Crystal & Symmetry & Theory & Electron count per formula unit in the interstitial region \\
\hline
CaYSb & I4/mmm & r2SCAN+rVV10 & 0.21 \\